VASP (PBEsol with hybrid band edges) predicts that a crystal of CdTe grown at anion share 0.2 and a temperature of 1000 °C, with lithium doping of 10^16.75 per cm³ has a log10 of the hole concentration in cm⁻³ of 16.69, an acceptor ionization energy of 0.0498 eV, a log10 dopant solubility [cm^-3] of 21.42 and a dopant supersaturation of -1.06 eV.
DFT (PBE) predicts that TiMo2 (space group I4/mmm) has a ΔH$_{f}$ of -0.2 eV per atom.
DFT (r2SCAN) predicts that Ge: germanium with 1 B and 1 N added, and 3 Ge removed, in charge state −1, structure c3bbf3 has an energy referenced to the starting point of -0.25 eV.
DFT (r2SCAN) predicts that Hf3Nb3Sn2 (space group R32) has a ΔH$_{f}$ of -0.2 eV per atom.
DFT (r2SCAN) predicts that orthorhombic arsenic pentoxide has a ΔH$_{f}$ of -1.2 eV per atom. Measurements on As2O5 (P212121) find a formation enthalpy of -1.37 eV/atom (298 K).
DFT (r2SCAN) gives MgAuAs (space group F-43m, no. 216) a magnetic moment of 0.0 μB/atom.
hybrid DFT (HSE06) gives Ra$_{3}$In$_{2}$O$_{5}$I$_{2}$ (space group I4/mmm, no. 139) a calculated smallest direct gap of 2.10 eV.
RPBE gives the (001) surface of Nd4Ru3OsSi4 (space group P-4m2) an energy of nitrogen adsorption with the revised Perdew–Burke–Ernzerhof (RPBE) functional of -0.83 eV.
hybrid DFT (HSE06) gives RbLaSe$_{2}$ (space group R-3m, no. 166) a calculated band gap of 3.0 eV.
DFT (r2SCAN) gives indium hydroxide (In(OH)$_{3}$) (space group R-3, no. 148) a density ρ of 4.34 g/cm3, a decomposition energy (negative if stable) of -26 meV atom⁻¹ and a cohesive energy per atom of 3.93 eV per atom. Experiment gives In(OH)3 (dzhalindite, Im-3) a density of 4.34 g/cm³ (X-ray density).
DFT (r2SCAN) predicts that Ba2LaSbO6 (space group R-3) has a magnetic moment of 0.0 μB/atom.
r2SCAN+rVV10 gives LiPaO$_{3}$ (space group R-3m, no. 166) a cell volume per atom of 12 Å³/atom.
VASP (PBEsol with hybrid band edges) predicts that beryllium-doped BAs with a dopant concentration of 10^19.42 cm⁻³, annealed at 575 °C after growth at 775 °C, an anion share of 0.5 and a hydrogen partial pressure of 10^−3 bar has a log10 of the hole concentration in cm⁻³ of 19.42, an acceptor ionization energy of 0.0474 eV, a log₁₀(compensating charge density/cm⁻³) of 12.01 and a dopant supersaturation of 0.231 eV.
B3LYP-D3(BJ) saddle energies with OrbMol vibrations in Eyring rates predicts that HF with O=C(O)CC(F)(F)F at 175 °C and 15000 Pa (remark: the pressure is the additive's, beside 1,000 Pa of HF) has a relative contribution of the additive-assisted pathway to the total nitride etch rate of 0.99, a base-10 logarithm of the etch rate of the nitride in nm/min of -1.12 and a decimal logarithm of the selectivity in favour of nitride of 6.10.
DFT (PBE) predicts that TaBeB$_{4}$ (space group P6/mmm, no. 191) has a density ρ of 7.72 g/cm3, a decomposition energy (negative if stable) of 102 meV atom⁻¹, a cohesive energy per atom of 6.38 eV per atom and a N(E$_{F}$) of 0.26 per eV per atom.
DFT (r2SCAN) gives TiAuAl (space group P63/mmc) a ΔH$_{f}$ of -0.6 eV per atom.
Our DFT code (PBEsol) predicts that GaAs: GaAs with 3 As removed, in charge state −1, structure dc7060 has an energy referenced to the starting point of 0.41 eV.
Our DFT code (r2SCAN) predicts that rhodium on (110)-oriented silicon capped with 1 atomic layers of ZnS has an n-type Schottky barrier height of 1.09 eV.
PET-MAD, on a structure that it relaxed and DFT didn't predicts that the (10-10) surface of Re2C (space group P63/mmc) has a hydrogen adatom adsorption energy E$_{ad}$ predicted by an ML potential on its own relaxed structure of -0.86 eV, a nitrogen adatom adsorption energy E$_{ad}$ predicted by an ML potential on its own relaxed structure of -1.35 eV and a ΔE$_{ads}$(H*) − ΔE$_{ads}$(N*) (MLFF energies, MLFF-optimised structures) of 0.50 eV.
DFT (PBE) predicts that AuCu3-type lanthanum tristannide has a density ρ of 7.35 g/cm3, a decomposition energy (negative if stable) of -22 meV atom⁻¹, a cohesive energy per atom of 4.01 eV per atom and a N(E$_{F}$) of 0.76 per eV per atom.
DFT (PBE) predicts that the (010) surface of BaSrCu8 (space group Cmcm) has a surface energy per unit area of 0.3 J m⁻².
PET-OMat corrected by r2SCAN+rVV10, by classical dynamics predicts that Na$_{2}$DyCl$_{5}$ (space group P2$_{1}$/c, no. 14) (temperature: 800) has a mean CLTE, 300 K to 800 K (MD, DFT-corrected potential) of 55.9 ×10⁻⁶ K⁻¹.
DFT (r2SCAN) predicts that LaMgSi (space group P6$_{3}$/mmc, no. 194) has a density ρ of 4.20 g/cm3, a decomposition energy (negative if stable) of 85 meV atom⁻¹, a cohesive energy per atom of 3.96 eV per atom and a N(E$_{F}$) of 0.40 per eV per atom.
r2SCAN+rVV10 gives BaNiRuAs$_{2}$ (space group P4/nmm, no. 129) a ΔH$_{f}$ of -0.8 eV per atom.